Q: What does r2SCAN give for LaAgTiO4 (101) (P4/nmm, No. 129) (top layer O, then La)?
A: The vertical relaxation of surface oxygen (negative towards the centre of the slab) is -0.06 Å.

Q: What does HSE06 give for an O vacancy (V_O) in Lu2O2(O2) (C2/m, No. 12) (Wyck. 4i, x/a = 0.4, y/b = 0, z/c = 0.55) (remark: further charges may be stable)?
A: The ε(0/-1) − E_v is 3.05 eV, the E_c − ε(0/-1) is 2.88 eV, the ε(-1/-3) − E_v is 3.34 eV, the E_c − ε(-1/-3) is 2.59 eV, the ε(-3/-4) − E_v is 3.65 eV and the E_c − ε(-3/-4) is 2.27 eV.

Q: What does r2SCAN give for perovskite YRuO3 (100) (top layer 2 O, then Y)?
A: The atom-projected moment m of the Ru atoms closest to the surface is 1.46 μB.

Task: estimate the r2SCAN+rVV10 with HSE06 band edges result for a Si vacancy (V_Si) in GeSiS3 (P2_1/c, No. 14) (remark: further charges may be stable).
Answer: number of unpaired electrons per defect of charge 0 0.00, number of unpaired electrons per defect of charge -1 1, number of unpaired electrons per defect of charge -2 0.00 and number of unpaired electrons per defect of charge -4 0.00

Q: What does HSE06 give for a randomly mixed alloy of Bi2Te1.867Se1.133 (R-3m, No. 166)?
A: The gap from the valence-band maximum to the conduction-band edge at zone-boundary k = (0, 0, 1.5) is 1.03 eV.

Q: What does r2SCAN give for the (100) surface of Tl2TiO3 (Pnma) (ending in O over TlO)?
A: The surface energy σ is 0.32 J m-2.

Task: estimate the r2SCAN with HSE06 band edges result for an O vacancy (V_O) in β-Bi2Ti4O11 (Wyck. 4i, x/a = 0.06, y/b = 0, z/c = 0.67) (remark: further charges may be stable; By its imaginary polar vibration the perfect crystal would distort at 0 K, and these numbers are for the undistorted form).
Answer: ε(+2/0) − E_v 2.89 eV and E_c − ε(+2/0) 0.64 eV

Task: estimate the r2SCAN result for S on O's site next to Sc on Hf's site in monoclinic HfO2 (P21/c) (remark: the host may rearrange around S_O–Sc_Hf(+7); S_O–Sc_Hf(+7) may not be converged; S_O(+8) may not be converged; a level of S_O–Sc_Hf may be missing).
Answer: association energy for (S_O-Sc_Hf)^{•••••••} from S_O^{••••••••} + Sc_Hf′ (energy cost of separating the pair) 2.26 eV

Task: estimate the r2SCAN with HSE06 band edges result for a native S interstitial (S_i) in Mg5CdS6 (C2/m, No. 12).
Answer: ε(+2/+1) − E_v 0.08 eV, E_c − ε(+2/+1) 2.98 eV, ε(+1/0) − E_v 0.50 eV and E_c − ε(+1/0) 2.57 eV

Q: What does r2SCAN with HSE06 band edges give for a Co-on-Nb substitution (Co_Nb) in LuNbO4 (P2/c, No. 13) (remark: further charges may be stable)?
A: The ε(+1/0) − E_v is 1.05 eV, the E_c − ε(+1/0) is 3.92 eV, the ε(0/-1) − E_v is 1.71 eV, the E_c − ε(0/-1) is 3.27 eV, the ε(-1/-2) − E_v is 2.41 eV and the E_c − ε(-1/-2) is 2.56 eV.

Q: What does HSE06 give for the (100) surface of AgMgVO4 (Pnma) (ending in half a plane of Mg over 3 O, from the bulk band edges)?
A: The E_vac − E_CBM is 2.54 eV.

Q: What does PBE0 give for a Fe–In defect pair (Fe_Ga–In_Ga) in monoclinic Ga2O3?
A: The association energy for (Fe_Ga-In_Ga)^{•} from Fe_Ga^{•} + In_Ga^{×} (energy cost of separating the pair) is 0.04 eV, the association energy for (Fe_Ga-In_Ga)^{×} from Fe_Ga^{×} + In_Ga^{×} (energy cost of separating the pair) is 0.00 eV and the association energy for (Fe_Ga-In_Ga)′ from Fe_Ga′ + In_Ga^{×} (energy cost of separating the pair) is 0.02 eV.

Q: What does r2SCAN give for BaCu2O2 (001) (I4_1/amd, No. 141) (top layer a half layer of Ba, then O)?
A: The surface energy σ is 0.78 J m-2.

Task: estimate the r2SCAN result for a randomly mixed alloy of Sc0.5Ti0.5Pd2In (Fm-3m, No. 225).
Answer: E_f -0.75 eV atom⁻¹

Q: What does r2SCAN+rVV10 with HSE06 band edges give for a Cr-on-Sc substitution (Cr_Sc) in ScPSe3S (P-1, No. 2)?
A: The number of unpaired electrons per defect of charge 0 is 3.

Task: estimate the r2SCAN+U result for the (100) surface of BaNiF4 (Cmc21) (ending in BaNiF4 over BaNiF4).
Answer: vertical relaxation of surface nickel (negative towards the centre of the slab) -0.16 Å and vertical relaxation of surface barium (negative towards the centre of the slab) -0.11 Å